Calculated properties

## P-for-Ni substitution at the (101) twin boundary of MnP-structure NiSi, solute concentration per unit boundary area: 0.99 nm⁻²
r2SCAN meta-GGA results
remark: not checked against measurements; a lower structure may exist
segregation energy from the same sort of site in bulk NiSi (negative if bound) (most stable site): -1.97 eV